Q: What does r2SCAN with a full core hole give for an O atom (neighbours Zn at 1.91 Å (which has 4 O), In at 2.10 Å (5 O), Zn at 2.10 Å (4 O), In at 2.22 Å (5 O)) in a-InGaZnO4 (low density, 5.24 g/cc) (pristine structure from quench run 4, 1 eV line broadening, absolute energy scale set by the measured peak of ZnO) (remark: such values missed their lab check; a learned potential made the glass)?
A: The onset energy of the oxygen K-edge NEXAFS spectrum at the 0.25 Mb level is 531.96 eV, the O K-edge XAS centroid (528–548 eV) is 538.51 eV, the oxygen K-edge absorption peak energy (1st of 3 peaks) is 533.7 eV, the absorption peak position E_peak at the O K edge (peak 2 of 3) is 536.7 eV and the hν at O K-edge XAS peak 3 of 3 is 544.2 eV.